Calculated properties

DFT-r2SCAN gives Fe4Rh2Ir3 (C2/m) a mean Bader basin volume (Fe) of 9.8 Å³, a mean Bader basin volume (Rh) of 14.8 Å³ and a mean Bader basin volume (Ir) of 16.9 Å³.